r²SCAN+rVV10 gives the reaction GeH4(g) + NH2* → NH(GeH3)* + H2(g) (exchange with a surface group; the two bonds swap partners) at a surface Ga atom on otherwise clean GaN(10-10) (a neighbouring N bears H, 1.32 nm² cell) a length of the new Ge-N bond in the product of 1.80 Å.